Simulation summary

Crystal  Space group  Functional  Enthalpy of formation [eV atom⁻¹]
cubic Ba2ScAsO6  Fm-3m  GGA-PBEsol  -2.69